| crystal | case | functional | remark | energy gained by moving H from an interstitial site 8.3 Å into Si$_{0.75}$Ge$_{0.25}$ to the bound site, E$_{F}$ at the conduction-band edge of Si$_{0.75}$Ge$_{0.25}$ [eV] |
|---|---|---|---|---|
| Si vacancy with added H near the interface of SiO2 on Si0.75Ge0.25(001) strained to Si | 3.5 Å into the Si0.75Ge0.25 from interface 1 | HSE06 hybrid DFT | one site in one model; a nearby site is lower; a lower state of another sort isn't counted; the defect moves or rebonds away from this site; not checked against measurements | 2.35 |